{"formula": "MnPd2Al", "sg": "Fm-3m", "case": "on the lattice of MnCu2Al", "xc": "DFT (LDA)", "density of states within about 0.2 eV of the Fermi level [states/eV per atom]": 0.545, "mean Fermi velocity [10⁵ m/s]": 4.965, "spin polarisation near the Fermi level [%]": -32.23, "largest spin moment on one atom [μB]": 3.220, "experiment": "unstrained MnPd2Al (phase not stated): ordered moment 4.4 μB (for Mn, disordered, neutron diffraction)"}
{"formula": "bct Sn", "sg": "I4/mmm", "case": "-1.2% uniaxial strain along [100]", "xc": "DFT (LDA)", "density of states within about 0.2 eV of the Fermi level [states/eV per atom]": 0.544, "mean Fermi velocity [10⁵ m/s]": 14.96}
{"formula": "Co2Ni2Cu", "sg": "R-3m", "xc": "DFT-PBE", "density of states within about 0.2 eV of the Fermi level [states/eV per atom]": 1.095, "spin polarisation near the Fermi level [%]": -70.65, "largest spin moment on one atom [μB]": 1.594}
{"formula": "AuAlI4", "sg": "R-3m", "xc": "PBE+D3(BJ)", "density of states within about 0.2 eV of the Fermi level [states/eV per atom]": 0.906}
{"formula": "ReSTe", "sg": "P6_3mc, no. 186", "xc": "PBE+D3(BJ)", "density of states within about 0.2 eV of the Fermi level [states/eV per atom]": 0.776, "shear modulus (Hill average) [GPa]": 34.01, "Young's modulus (Hill average) [GPa]": 85.51, "elastic constant C11 [GPa]": 143.8, "elastic constant C12 [GPa]": 27.74, "elastic constant C13 [GPa]": 35.10}
{"formula": "Pd", "sg": "Fm-3m", "xc": "DFT-r2SCAN", "density of states within about 0.2 eV of the Fermi level [states/eV per atom]": 2.143, "mean Fermi velocity [10⁵ m/s]": 2.830}
{"formula": "S3SeSnW", "sg": "P3m1, no. 156", "case": "+1% (0001) biaxial strain", "xc": "r2SCAN+rVV10", "density of states within about 0.2 eV of the Fermi level [states/eV per atom]": 0.242}
{"formula": "InBN2", "sg": "P-6m2", "case": "on the lattice of GaBN2", "xc": "WC", "density of states within about 0.2 eV of the Fermi level [states/eV per atom]": 0.317, "mean Fermi velocity [10⁵ m/s]": 3.024}
{"formula": "Cu (copper)", "sg": "Fd-3m, no. 227", "xc": "WC", "density of states within about 0.2 eV of the Fermi level [states/eV per atom]": 0.326}
{"formula": "Mo3Ru4Ti", "sg": "Cmmm, no. 65", "case": "cell parameters taken from TiNb3Ru4", "xc": "DFT (LDA)", "density of states within about 0.2 eV of the Fermi level [states/eV per atom]": 0.699}
{"formula": "Ga2S3 (gallium(III) sulfide)", "sg": "R-3c, no. 167", "case": "cell parameters taken from In2S3", "xc": "DFT (LDA)", "remark": "doubtful", "density of states within about 0.2 eV of the Fermi level [states/eV per atom]": 0.039}
{"formula": "HfMo2N4W", "sg": "P3m1, no. 156", "xc": "DFT-r2SCAN", "density of states within about 0.2 eV of the Fermi level [states/eV per atom]": 0.347}
{"formula": "SSnTi", "sg": "P3m1, no. 156", "xc": "WC", "density of states within about 0.2 eV of the Fermi level [states/eV per atom]": 0.557, "mean Fermi velocity [10⁵ m/s]": 3.936}
{"formula": "Ba2CdGeO5", "sg": "Pmm2, no. 25", "case": "under 12 GPa", "xc": "revPBE", "density of states within about 0.2 eV of the Fermi level [states/eV per atom]": 0.166}
{"formula": "L11 PtCu", "sg": "R-3m", "xc": "DFT-PBE", "density of states within about 0.2 eV of the Fermi level [states/eV per atom]": 0.415, "mean Fermi velocity [10⁵ m/s]": 7.601}
{"formula": "K2AgGaH6", "sg": "Fm-3m", "case": "at 3 GPa", "xc": "RPBE", "density of states within about 0.2 eV of the Fermi level [states/eV per atom]": 0.094}
{"formula": "MnNi4Pt2Ru", "sg": "Pmm2, no. 25", "xc": "DFT-PBE", "density of states within about 0.2 eV of the Fermi level [states/eV per atom]": 1.231, "spin polarisation near the Fermi level [%]": -4.34, "largest spin moment on one atom [μB]": 3.628}
{"formula": "Ga2GeTe4", "case": "ultrathin sheet", "xc": "DFT-PBE", "density of states within about 0.2 eV of the Fermi level [states/eV per atom]": 0.196}
{"formula": "LaY", "sg": "P-6m2, no. 187", "xc": "DFT-PBE", "density of states within about 0.2 eV of the Fermi level [states/eV per atom]": 1.833, "mean Fermi velocity [10⁵ m/s]": 2.742}
{"formula": "B1 chromium monocarbide", "xc": "SCAN", "density of states within about 0.2 eV of the Fermi level [states/eV per atom]": 1.033, "mean Fermi velocity [10⁵ m/s]": 3.297}
{"formula": "Ru4C3Si", "sg": "R3", "xc": "DFT-PBE", "density of states within about 0.2 eV of the Fermi level [states/eV per atom]": 0.534}
{"formula": "θ-TaN", "sg": "P-6m2", "xc": "SCAN", "density of states within about 0.2 eV of the Fermi level [states/eV per atom]": 0.029}
{"formula": "AuInO2", "sg": "P63/mmc", "case": "+1.2% uniaxial strain along [11-20]", "xc": "DFT (LDA)", "remark": "doubtful", "density of states within about 0.2 eV of the Fermi level [states/eV per atom]": 0.062}
{"formula": "ZnSiN2", "sg": "P-6m2", "xc": "r2SCAN+rVV10", "density of states within about 0.2 eV of the Fermi level [states/eV per atom]": 0.371}